DFT results

When the gas-phase dissociation ZrCpMe⁺ → ZrMe + Cp⁺ is calculated with ωB97M-V//ωB97X-D3(BJ) (remark: not checked against measurements; a ground state's spin is unsure), the dissociation energy at 0 K is 7.09 eV.

When gaseous RhF(OH) (name: fluoro(hydroxo)rhodium) is calculated with ωB97M-V without VV10//ωB97X-D3(BJ) (remark: not checked against measurements), the mean static electronic polarizability ⟨α⟩ is 5.58 Å3.

We ran HSE06 on r2SCAN geometries on an In atom (bonded to 6 O at 2.14 to 2.43 Å) in amorphous multicomponent oxide with In, Ga and Zn cations in a mole ratio of 10:1:1 (defect-free, melt-quenched sample 2) (remark: such values missed their lab check, which had only other elements; a learned potential made the glass; the sign means little, as η is near 1) and found that its ¹¹⁵In quadrupolar coupling constant C_Q is 196 MHz.

We ran optB88-vdW//rev-vdW-DF2 on the reaction Ti(Cp)* + H* → Ti* + CpH* on Si-terminated C54-TiSi2(111) (remark: this method puts whole depositions too far uphill) and found that its ΔE of reaction with adsorbates at infinite separation is 2.06 eV.

When an O vacancy in bixbyite In₂O₃ (in the q = 0 charge state) is calculated with r2SCAN (remark: such values missed their lab check; this charge is never the stable one in HSE06), the initial-state chemical shift of the oxygen 1s binding energy, referenced to the perfect lattice, for the atom with the higher value of 2 distinct kinds lying 3.6 Å from the centre of the defect is 0.08 eV and the initial-state chemical shift of the oxygen 1s binding energy for one atom 3.8 Å from the centre of the defect, referenced to the perfect lattice is 0.06 eV.

When the reaction O-H* + MoOF4 → O-MoOF3* + HF on OH-terminated amorphous Ta₂O₅ (4.7 OH nm⁻²) (surface cell area 1.27 nm²) is calculated with rev-vdW-DF2//r2SCAN+rVV10 (remark: r2SCAN+rVV10 missed its lab check on barriers; a lower path may exist; a proton moves first, over the path's highest saddle; includes a surface proton's move; one patch of a glass that a learned potential made; the slab has a lower form), the transition-state energy relative to the adsorbed state is 0.50 eV.

When gas-phase dissociative attachment (e + Sb(NH₂) → NH₂ + Sb⁻) is calculated with B2GP-PLYP-D3(BJ)//ωB97X-D3(BJ) (remark: not checked against measurements; a ground state's spin is unsure), the thermochemical threshold Eth(0 K) is 1.36 eV.

We ran binary-encounter-Bethe (BEB) theory on Hartree-Fock orbitals with an ωB97M-V threshold on gaseous HfCp2Br2 (name: dibromobis(cyclopentadienyl)hafnium) (remark: not checked against measurements; Hartree-Fock's electronic state may differ from DFT's) and found that its total electron-impact ionization cross section at the peak is 32.5 Å² and its electron energy at which the ionization cross section peaks is 70 eV.

We ran rev-vdW-DF2 on single Pd atom on unsupported 1H-phase TaS₂ monolayer with one Ta atom removed (at the top of the penetration barrier) and found that its out-of-plane distance from the center plane of the sheet is 1.34 angstrom, its Bader effective charge of Pd, positive for electron loss is 0.15 e, its Hirshfeld atomic spin moment, Pd is 0.00 Bohr magnetons, its total spin moment M_tot is 0 Bohr magnetons, its shortest Pd–S distance d_min is 2.27 angstrom and its shortest Pd–Ta distance d_min is 3.08 angstrom.

When a Si dangling bond (backed by three O) with added H near the interface of SiO2 on Si(111) (4.8 Å deep in a-SiO₂, measured from interface 2) is calculated with HISS (remark: one site in one model; shallow levels aren't counted; a lower structure may be missing), the Fermi-level-independent charge state within the band gap of Si is 0.00 e.

We ran r2SCAN with spin–orbit coupling + Boltzmann transport with a constant relaxation time on SrTl2 [P63/mmc] (r2SCAN structure) (remark: the same calculation in r2SCAN missed its lab check on Hall coefficients for a constant mean free path) and found that its ordinary Hall coefficient R0 at 295 K in a weak field parallel to a (negative for electron-like carriers) is -47.0 ×10⁻¹⁰ m³/C, its ordinary Hall coefficient R0 in the low-field limit (T = 295 K, H ∥ c, negative for electrons) is -37.2 ×10⁻¹⁰ m³/C and its ordinary RH at 295 K (low-field limit, directional average, negative if electron-like) is -43.7 ×10⁻¹⁰ m³/C.

When a surface W atom (bonded to H and 10 W, and to N and C of the adsorbate; 0.2 Å above the adsorbate-free surface's top heavy atom; one of 2 alike) beside reacted Ti(NMe2)4 (split into C8H23N4Ti (on W) and H (on W)) on bare W(110) surface (adsorbed at a surface density of 0.88 × 10¹⁴ per cm²) is calculated with r2SCAN ΔSCF on r2SCAN+rVV10 geometries (remark: its lab check passed, but had no case like this; other products may be lower), the EB(W 4f7/2) (EF = 0, calibrated to one experimental line) is 31.53 eV, the binding energy offset of the tungsten 4f7/2 photoemission peak from the substrate's own peak is 0.14 eV, the ΔBE_initial(W 4f7/2) vs. substrate peak is 0.24 eV and the final-state term of ΔEB(W 4f7/2) relative to the substrate peak is -0.10 eV.

When the reaction Si-CH3 + CH3OH → Si-OCH3 + CH4 of one molecule with one Si-CH3 bond in carbon-doped oxide (SiCOH) with two CH3 for every three Si (amorphous Si₂₇C₁₈O₄₅H₅₄ model) (attack on Si bonded to 3 O and 1 C, cleaving one typical 1.85 Å bond to C that carries 3 H and 1 Si, at 111°, 111° and 111° to that bond) is calculated with transition-state theory on r2SCAN+rVV10 (remark: not checked against measurements; the glass is a bond-switching model; no tunnelling or back reaction), the log10 of the frequency factor in s⁻¹ at 900 °C, zero-point term included is 13.2.

We ran scalar-relativistic MP2 on an isolated neutral He–W atom pair (lowest-energy state found, classical scattering from the repulsive branch, as a function of c.m. collision energy) (remark: not checked against measurements) and found that its diffusion cross section at 100 eV is 1.71 Å², its diffusion cross section at 300 eV is 0.898 Å², its diffusion cross section at 1000 eV is 0.387 Å² and its diffusion cross section at 3000 eV is 0.156 Å².

We ran transition-state theory on optB88-vdW//r2SCAN+rVV10 on the reaction aniline → NHPh* + H* (by N-H scission) on bare amorphous Al₂O₃ surface (A = 1.11 nm², P = 10 Pa) (remark: r2SCAN+rVV10 missed its lab check on sticking probabilities; one patch of a glass that a learned potential made) and found that its Arrhenius activation energy for reaction from the adsorbed state (250 °C) is 0.86 eV, its log10 of the forward rate constant from the adsorbed state (s⁻¹) at 250 °C is 5.0, its lg(k_rev/s⁻¹), T = 250 °C is 5.1 and its log10(r_fwd / s⁻¹) per site at 250 °C, reverse reaction neglected is 4.3.

We ran PBE0-D3(BJ)//ωB97X-D3(BJ) on the gas-phase dissociative ionization e⁻ + MoCp(NH2) → MoCp + NH2⁺ + 2 e⁻ (remark: not checked against measurements) and found that its thermochemical threshold Eth(0 K) is 15.27 eV.